| Compound | Space group | System | Theory | Remark | Result |
|---|---|---|---|---|---|
| bare monoclinic HfO2(001) | - | surface O atom (bonded to 2 Hf, and to Ti of the adsorbate; 0.3 Å above the adsorbate-free surface's top heavy atom; one of 2 alike) beside reacted TiCl4 (split into Cl3Ti (on Hf and O) and Cl (on Hf)), coverage 0.95 per nm² | r²SCAN ΔSCF on r²SCAN+rVV10 geometries | its lab check passed, but had no case like this; the surface is metastable, as it has a lower form; other products may be lower | oxygen 1s ionisation energy referred to the adsorbate-free surface's vacuum level after calibration against a single measured line 536.34 eV; ΔEB(O 1s) relative to the substrate line 0.30 eV; O 1s CLS in the initial-state approximation, relative to the substrate peak 0.36 eV; final-state term of ΔEB(O 1s) relative to the substrate peak -0.06 eV |
| H3PO4-mediated Si–N bond hydrolysis in Si(NH2)3–NHSi(CH3)3 (SiCN cluster model) in water | - | associative pathway, second alternative to the lowest one located, 3 additional explicit waters, etchant concentration 1 mol/L | ωB97M-V/SMD//B3LYP-D4 | this method missed its lab check; ωB97M-V's Si-N barriers are far below those from measured etch rates | effective activation Gibbs energy at 25 °C (maximum rise above the lowest preceding minimum, reactants included) 91.9 kJ mol⁻¹ |
| V | Im-3m | O migration by the interstitial mechanism, under 1 bar of O2, as if the solution stayed dilute and no compound formed | r²SCAN+rVV10 + harmonic transition-state theory on rescaled r²SCAN geometries and vibrations | the same calculation in r2SCAN missed its lab check on diffusivities; run without spin, though r2SCAN would give the crystal moments; beyond the dilute limit, so only a formal value | base-10 logarithm of the permeability in atoms per meter per second at 100 °C 65.9; base-10 logarithm of the permeability in atoms per meter per second at 400 °C 44.5; base-10 logarithm of the permeability in atoms per meter per second at 800 °C 34.6 |
| solution-phase oxidation by HO2⁻ of the Si–Si linkage in Si(OH)3–SiH3 (a cluster mimicking silicon, with water as solvent) | - | multi-step oxidation in 1 M etchant, no added explicit water molecules | r²SCAN-D4/SMD//B3LYP-D4 | this method missed its lab check; the change with temperature is unreliable; with so few waters the separated reactants lie too high, so the etchant seems too reactive | log10 of the Eyring rate constant per bond (s⁻¹) at 80 °C and 1 M etchant 7.6 |
| amorphous In-Ga oxide (In:Ga = 1:2) | - | O vacancy (charge +1; the missing O was bonded to 3 Ga; nearest metals Ga at 1.8 Å, Ga at 2.0 Å, Ga at 2.2 Å, In at 3.3 Å and Ga at 3.4 Å) | LAK on r²SCAN geometries | not checked against measurements; a learned potential made the glass; this form is never the stable one in HSE06 | standard deviation of the full EPR spectrum due to In, Ga and H hyperfine splittings 74.5 mT; rms width of the whole ESR spectrum from In, Ga and H hyperfine coupling with the dominant nucleus omitted 35.0 mT; participation ratio (PR) of the spin density as a fraction of a roughly 180-atom cell 0.042 |
| Cd1 Pt1 | P4/mmm, no. 123 | - | PBEsol | not checked against measurements | ρλ along the a axis at constant λ 12.3 ×10⁻¹⁶ Ω m²; ρλ along the c axis at constant λ 8.87 ×10⁻¹⁶ Ω m²; ρλ averaged over directions at constant λ 10.9 ×10⁻¹⁶ Ω m² |
| isolated neutral Ca–Mo atom pair | - | lowest electronic state found, unrestricted calculation | scalar-relativistic MP2 | less sure, as one determinant describes the pair poorly; unlike r2SCAN's | net number of unpaired electrons at 2.2 Å 6 |
| amorphous 1:3:2 indium-gallium-zinc oxide | - | metal atom (of those within 4 Å) whose 1s level changes most at interstitial H (charge +1) | HSE06 on r²SCAN geometries | such values missed their lab check; a learned potential made the glass | magnitude of the ⁶⁷Zn quadrupole coupling constant C_Q, averaged over 10 sites where the metal is Zn 32.6 MHz; minimum magnitude of the ⁶⁷Zn quadrupolar coupling constant C_Q over 10 sites where that atom is Zn 18.7 MHz; highest absolute value of C_Q(⁶⁷Zn) across 10 Zn-occupied sites 52.5 MHz; 1σ width of the distribution of zinc-67 quadrupolar coupling (C_Q) magnitudes over 10 Zn sites 11.3 MHz; average absolute value of e²qQ/h (C_Q) for ⁷¹Ga at 8 such sites occupied by gallium 18.4 MHz; ⁷¹Ga nuclear quadrupole coupling constant C_Q (smallest absolute value, 8 sites with Ga in that position) 5.9 MHz |
| isolated neutral Mn–W atom pair | - | lowest-energy state found, zero impact parameter, as a function of c.m. collision energy | scalar-relativistic r²SCAN | not checked against measurements; lacks spin-orbit coupling, which matters here | minimum approach distance at an energy of 1 eV 1.647 Å; minimum approach distance at an energy of 3 eV 1.555 Å; minimum approach distance at an energy of 10 eV 1.411 Å; minimum approach distance at an energy of 30 eV 1.246 Å; minimum approach distance at an energy of 100 eV 1.036 Å |
| fcc-Cu(111)/bcc-W(110) (7 ML)/fcc-Cu(111) junction | - | bottom-to-top order, 9:7:9 commensurate interface supercell (surface cells per layer), max. strain 1.7%, layer-to-layer twist of close-packed rows 7°, then 7°, top electrode twinned with respect to the bottom one | RPBE | the same calculation in r2SCAN missed its lab check; an idealized interface | adhesion energy between the tungsten layer and the upper copper 3.10 J/m2 |
| gas-phase reaction SbI → Sb + I | - | - | CCSD(T)//PBE0-D3(BJ) | - | DH_298 (bond dissociation enthalpy) 190.1 kJ mol⁻¹ |
| melt-quenched amorphous InGaZnO4 (quench rate 270 K/ps) | - | In atom (bonded to 5 O; 3.98 Å from the defect) at an O vacancy holding one H (charge +1; as H on metal; the missing O was bonded to 2 In and 1 Zn; nearest metals Zn at 1.9 Å, In at 2.1 Å, In at 2.3 Å, Ga at 3.2 Å and Ga at 3.3 Å) | HSE06 on r²SCAN geometries | such values missed their lab check, which had only other elements; a learned potential made the glass | QCC C_Q for In-115 206 MHz |
| amorphous In-Ga-Zn oxide (In:Ga:Zn = 1:1:4) | - | O atom (bonded to 1 In, 1 Ga and 1 Zn; 3.73 Å from the defect) at an O vacancy holding two H (charge +2; as one H on metal and a hydroxyl; the missing O was bonded to 1 Ga and 2 Zn; nearest metals Ga at 1.8 Å, Zn at 1.9 Å, Zn at 2.9 Å, Ga at 3.3 Å and Zn at 3.4 Å) | HSE06 on r²SCAN geometries | such values missed their lab check; a learned potential made the glass | electric quadrupole coupling constant C_Q of the O-17 nucleus 5.32 MHz |
| low quartz (SiO2) | - | substitutional platinum on the silicon site (PtSi), lowest-energy structure taken separately for each charge | HSE06 | a doubtful state; the supercell may bias an open shell's anisotropy; depends on the cell's size; not checked against measurements | defect level E(0/-1) − Ev, hydrostatic strain with ΔV/V₀ = -1.5% 3.306 eV; defect level E(0/-1) − Ev, hydrostatic strain with ΔV/V₀ = +1.5% 3.226 eV; Fermi level above EV at which the stable charge state changes between 0 and -1, with -2% biaxial strain in the (001) plane 3.356 eV; Fermi level above EV at which the stable charge state changes between 0 and -1, with +2% biaxial strain in the (001) plane 3.155 eV; (0/-1) charge transition level above the VBM at -1% strain under uniaxial stress along [100], most favorable defect orientation 3.266 eV; (0/-1) charge transition level above the VBM at +1% strain under uniaxial stress along [100], most favorable defect orientation 3.220 eV |
| gas-phase ion-pair formation e⁻ + Si(CH2SiMe3)Cl3 → Si(CH2SiMe3)Cl2⁺ + Cl⁻ + e⁻ | - | - | PBE0-D3(BJ)//ωB97X-D3(BJ) | not checked against measurements | Eth (thermochemical, 0 K) 7.87 eV |
| a-HfO2/a-InGaZnO4 stack | - | model's 2 O atoms bonded to one Hf, one In and one Zn in the amorphous InGaZnO4 in a stack | PBEsol on HSE06 geometries | atoms' shifts narrowly missed their lab check; one small model of the interface | mean initial-state ΔBE(O 1s) relative to the a-InGaZnO4 interior average -0.65 eV; minimum initial-state O 1s core-level shift relative to the mean line inside the amorphous InGaZnO4 -0.78 eV; max. initial-state O 1s BE shift (vs. mean BE inside the a-InGaZnO4) -0.52 eV |